D019 AlTi3, Cu_Al, substituted fraction x = 1/12
functional: AM05
remark: doubtful: the moment doesn't fit the electron count, so bands are partly filled on this k-mesh
net spin moment of the cell: 1.326 μB
largest spin moment on one atom: 0.067 μB